Computed values

## ZrTiAg, (100) surface slab, approximately 9 Å thick, with Li on the outermost Ag sites
r2SCAN meta-GGA results
density of electronic states g(E) within roughly 0.2 eV on either side of the Fermi level: 0.829 states/eV per atom
spin polarization around the Fermi energy: 25.67 %
largest on-site spin moment: 1.459 μ_B

## tetragonal La₂Au₄Al₃Si in P-4m2, Pd_Au (site 1 of 3), site fraction 1/16
HISS results
density of electronic states g(E) within roughly 0.4 eV on either side of the Fermi level: 0.388 states/eV per atom

## orthorhombic Sc₅BiSe₄(001) in Immm, 9.7 Å thin film
BEEF-vdW results
remark: doubtful: it includes the strain energy of another functional's geometry
E_surf: 0.83 J/m²

## MgLa2GeO6 in R-3, neutral Mg-on-La antisite, 30-atom cell, from the pure elements
SevenNet-l3i5 (machine-learned potential) results
defect formation enthalpy ΔHf: 4.72 eV

## beta-germanium nitride in P6₃/m, Ni_Ge, 16.7% Ni substitution
r2SCAN meta-GGA results
lattice constant a: 8.066 Å
lattice parameter c: 3.065 Å
mean distance between the dopant and its 4 nearest neighbours: 1.845 Å
relative change in mean atomic volume: 0.254 %

## Y2Sc2O in P4/mmm, neutral Sc-on-Y antisite, 30-atom cell
HSE06 hybrid DFT results
density of electronic states g(E) within roughly 0.4 eV on either side of the Fermi level: 0.803 states/eV per atom

## hexagonal Ti₃In₃Al₂ in P-62m
PET-OMat-S (machine-learned potential) results
K0: 85 GPa

## orthorhombic Sc₃InGa₂N₆ in Amm2, neutral In_Sc (site 3 of 3), 24-atom supercell
HSE06 hybrid DFT results
computed widest band gap in the vicinity of the Fermi level: 1.956 eV
computed E_gap (HOMO-LUMO): 1.956 eV

## tetragonal Al₅P₄Sb in I-4
HSE06 hybrid DFT results
remark: doubtful
average electron effective mass: 0.31 mₑ

## tetragonal BaSr₃Zn₂(110) in P4mm, 5.5 Å thin film
r2SCAN meta-GGA results
WF: 2.59 eV

## V2IrCoGe2 in Pm, Pd substituting for Ir (site 3 of 4), 1 in 8
GGA-PBEsol results
energy of substitution: 0.76 eV

## ZrV3C4 in R-3m, (11-20) surface, 6.0 Å film
HSE12s results
computed band gap Eg: 0.00 eV